{"compound": "Si", "system": "substitutional H, +1 charge state, H relaxes to an interstitial-like position next to the vacated site", "method": "r²SCAN", "remark": "rough, as an atom is too loosely held to be harmonic", "stretching force constant between H and Si (the nearest Si among the neighbors of H and of its starting site) [eV/Å²]": 16.5, "stretching force constant between H and Si (the 2nd to 4th nearest Si among the neighbors of H and of its starting site) [eV/Å²]": 0.2, "stretching force constant between H and Si (the 5th to 7th nearest Si among the neighbors of H and of its starting site) [eV/Å²]": 0.5}
{"compound": "monoclinic (P21/c) Hf0.5Zr0.5O2 with Ga on 12.5% of the cation sites and compensating vacancies on 3.12% of the O sites", "system": "clamped to the polar phase's (111) plane at 0% biaxial strain, in its own lowest orientation, one quasi-random Hf14Zr14Ga4O62 cell", "method": "r2SCAN+rVV10", "remark": "the monoclinic phase is strongly distorted", "volume per cation site [Å³]": 34.83, "mean in-plane stress (positive if tensile) [GPa]": 4.2}
{"compound": "initially bare amorphous HfO2, after replacing 2.5 O per nm² by 2 Br each", "system": "1.20 nm² cell", "method": "r2SCAN+rVV10", "remark": "a rebuilt layer, which a real surface needn't reach; one patch of a glass that a learned potential made", "mean Bader charge (added Br bonded to 2 Hf) [e]": -0.65, "mean Br-Hf bond length (added Br bonded to 2 Hf) [Å]": 2.804}
{"compound": "0°-twist heterobilayer with ZrS2 above GaSe shifted laterally from AbbA BcA to AbbA CaB stacking", "system": "site order bottom to top, uppercase = anion, coherently strained layers", "method": "r2SCAN+rVV10", "remark": "not checked against measurements", "sliding barrier (out of AbbA BcA stacking) [meV per unit cell]": 19.64, "sliding barrier per area (out of AbbA BcA stacking) [meV/Å²]": 1.643, "sliding barrier (out of AbbA CaB stacking) [meV per unit cell]": 6.68}
{"compound": "gaseous PH2(OSiMe3)", "system": "name: (trimethylsiloxy)phosphine", "method": "binary-encounter-Bethe (BEB) theory on Hartree-Fock orbitals with an ωB97M-V threshold", "remark": "not checked against measurements", "total electron-impact ionization cross section at 10 eV [Å²]": 0.105, "total electron-impact ionization cross section at 12 eV [Å²]": 0.544, "total electron-impact ionization cross section at 15 eV [Å²]": 1.83, "total electron-impact ionization cross section at 20 eV [Å²]": 5.62, "total electron-impact ionization cross section at 30 eV [Å²]": 11.2, "total electron-impact ionization cross section at 50 eV [Å²]": 15.7}
{"compound": "near-interface trivalent carbon defect (C in place of a top-layer Si, bound to three C) in model 4 of the polar-face SiO2/4H-SiC stack", "system": "0.9 Å into the 4H-SiC from interface 1, the Si face, (0001), of 4H-SiC against SiO2, total charge 0, reaction: C• + HCl → C-Cl + H", "method": "r²SCAN", "remark": "one path at one site in one model; not checked against measurements", "energy of the initial state relative to the neutral dangling bond alone and HCl in the gas [eV]": 0.74, "energy of the transition state relative to the neutral dangling bond alone and HCl in the gas [eV]": 2.11, "energy of the final state relative to the neutral dangling bond alone and HCl in the gas [eV]": 2.04, "reaction energy from separated reactants to separated products [eV]": 2.04}
{"compound": "[PO2(OH)2]- (solvent: water)", "system": "tetrahedral, spin multiplicity 1", "method": "ωB97M-V/SMD//B3LYP-D4 with 12 explicit outer waters", "mean total intrinsic atomic orbital charge on the outer waters [e]": -0.20}
{"compound": "clean ruthenium (0001) surface", "system": "reaction [C2H3O2]* + HfCp2Cl2 → Cl* + [C2H3O2]Hf(C5H5)2Cl* (HfCp2Cl2 = dichlorobis(cyclopentadienyl)hafnium) at a full inhibitor layer of acetic acid (bound by AcOH → C2H3O2* + ½ H2; 7.6 per nm²), less one molecule per cell,, in-plane cell area 1.57 nm², pressure of the gas 10 Pa", "method": "transition-state theory on r2SCAN+rVV10", "remark": "not checked against measurements; from a constrained structure, not a true saddle; with estimated vibrations", "log10 of the net rate per site in s⁻¹, ignoring competing reactions (150 °C)": -18.5, "log10 of the net rate per site in s⁻¹, ignoring competing reactions (250 °C)": -15.4, "log10 of the net rate per site in s⁻¹, ignoring competing reactions (350 °C)": -13.3}
{"compound": "tetragonal Hf0.5Zr0.5O2 in P42/nmc with Y at 3.12% and Sc at 3.12% of the cation sites and O vacancies at 1.56% of the O sites for charge neutrality", "system": "unstressed, disorder represented by a single Hf15Zr15YScO63 quasirandom cell", "method": "r2SCAN+rVV10", "density [g/cm³]": 8.091, "effective polar phonon frequency [cm-1]": 192}
{"compound": "initially bare amorphous InGaZnO4, after adsorbing 7.7 HF per nm²", "system": "removal of one surface atom as InF3(g), 1.16 nm² cell", "method": "RPBE//r2SCAN+rVV10", "remark": "not checked against measurements; a rebuilt layer, which a real surface needn't reach; an upper bound; one patch of a glass that a learned potential made", "removal energy (at the easiest site found, with any ligands taken from the surface) [eV]": 2.40}
{"compound": "gas-phase reaction FeCp(SiH3)(CO)2 → Fe(SiH3)(CO)2 + Cp", "method": "ωB97M-V//PBE0-D3(BJ)", "remark": "not checked against measurements; unsure, as CCSD(T) disagrees; a ground state's spin is unsure", "bond dissociation enthalpy at 298 K [kJ/mol]": 413.7, "Gibbs energy of reaction at 298 K and 1 bar [kJ/mol]": 347, "Gibbs energy of reaction at 500 K and 1 bar [kJ/mol]": 301, "Gibbs energy of reaction at 700 K and 1 bar [kJ/mol]": 256}
{"compound": "amorphous mixed oxide of indium, gallium and zinc in the atomic proportions 3:1:1", "system": "O atom (bonded to 4 In; 3.16 Å from the defect) at an O vacancy (charge 0; the missing O was bonded to 3 In and 1 Ga; nearest metals Ga at 1.6 Å, In at 1.8 Å, In at 2.4 Å, In at 2.7 Å and In at 3.4 Å)", "method": "HSE06 on r2SCAN geometries", "remark": "such values missed their lab check; a learned potential made the glass", "quadrupole coupling C_Q of ¹⁷O [MHz]": 1.74}
{"compound": "pristine TiN(100)", "system": "reaction [C5H4N]* + MoF6 → F* + [C5H4N]MoF5* at a full inhibitor layer of pyridine (bound by pyridine → C5H4N* + ½ H2; 4.5 per nm²), in-plane cell area 1.78 nm², pressure of the gas 10 Pa", "method": "transition-state theory on r2SCAN+rVV10", "remark": "not checked against measurements; each molecule is taken to wait as the bound ion; from a constrained structure, not a true saddle; its electronic state is in doubt; the adsorbed precursor is ionized, so this holds only at about one per cell; the top may be a constrained point on the way into the layer; with estimated vibrations", "log10 of the prefactor of the reaction from the adsorbed state in s⁻¹ (400 °C)": 11.8, "log10 of the rate constant of the reaction from the adsorbed state in s⁻¹ (400 °C)": -3.3}
{"compound": "the reaction OH* → H* + O* on Si-terminated NiSi2(111)", "method": "r2SCAN+rVV10//rev-vdW-DF2", "remark": "the same calculation in rev-vdW-DF2 missed its lab check", "activation barrier from the adsorbed reactant [eV]": 1.67}
{"compound": "ScNi2Ga", "space_group": "Fm-3m", "system": "r2SCAN structure", "method": "HSE06", "ballistic conductance per area (across the (001) plane) [×10¹⁵ S/m²]": 0.785, "ballistic conductance per area (across the (110) plane) [×10¹⁵ S/m²]": 0.880, "ballistic conductance per area (across the (111) plane) [×10¹⁵ S/m²]": 0.945}
{"compound": "otherwise H-covered 4H-SiC(11-20)", "system": "reaction PH3(g) → PH2* + H* (dissociative adsorption; PH2 goes to the Si atom and H to the C atom) at two bonded surface atoms (bare Si and bare C), 1.07 nm² cell", "method": "ωB97M-V//r2SCAN+rVV10", "remark": "not checked against measurements", "adsorption energy before reaction (negative if bound) [eV]": -0.87, "reaction energy (from the separated reactants to the product) [eV]": -3.11}